compound; space group; system; functional; E_vac − EF [eV]
triclinic BiAu5S4(100) slab; P-1, #2; 4.0 Å film; PBEsol; 5.35
tetragonal CuHfSc(110) slab; I4mm, #107; 8.9 Å film; BLYP; 2.47